compound  symmetry  system  method  average volume per atom [Å^3/atom]
InGaBP₃  P3m1  under uniaxial strain of -3% in the [0001] direction  GGA-PBEsol  18.5